First-principles data

Al<sub>2</sub>GaSc<sub>2</sub>N<sub>5</sub> in R3m, No. 160, Ge atom occupying an Al lattice site (GeAl) (site 2 of 2), 1 in 8; MACE-MPA-0 (machine-learned potential); ΔE<sub>sub</sub> 3.59 eV
hexagonal Sb<sub>2</sub>Te, I atom occupying a Te lattice site (ITe) (6-fold site), 1 in 12; DFT-LDA (remark: doubtful: it includes the strain energy of another functional's geometry); ΔE<sub>sub</sub> -0.16 eV
Ag<sub>3</sub>AuSc<sub>2</sub> in P4mm, No. 99, Ga atom occupying an Au lattice site (GaAu), 1 in 4; DFT (r2SCAN) (remark: doubtful); ΔE<sub>sub</sub> 0.75 eV
AgMo<sub>7</sub> in C2/m, No. 12, Zn atom occupying an Ag lattice site (ZnAg), 1 in 4; PET-MAD-S 1.6 (machine-learned potential); ΔE<sub>sub</sub> -1.60 eV
Hf<sub>2</sub>S<sub>2</sub>SeTe in Pm, No. 6, Y atom occupying a Hf lattice site (YHf) (next to 2 S, 2 Se and 2 Te), 1 in 8; rev-vdW-DF2; ΔE<sub>sub</sub> -0.44 eV
CuLaO<sub>3</sub> in Ama2, No. 40, Zr atom occupying a La lattice site (ZrLa), 1 in 8; WC (remark: doubtful: it includes the strain energy of another functional's geometry); ΔE<sub>sub</sub> -0.72 eV
stannite CdCu<sub>2</sub>SiTe<sub>4</sub>, Zn atom occupying a Cu lattice site (ZnCu), 1 in 8; PET-OMAD-S (machine-learned potential); ΔE<sub>sub</sub> -0.20 eV
In6GaP5As2 in Cm, Te substituting for As (site 1 of 2), 1 in 6; DFT (r2SCAN); ΔE<sub>sub</sub> 0.93 eV